w-boron nitride / LDA (remark: doubtful: it includes the strain energy of another functional's geometry) / relative energy vs. the P63/mmc polymorph -43.21 meV atom⁻¹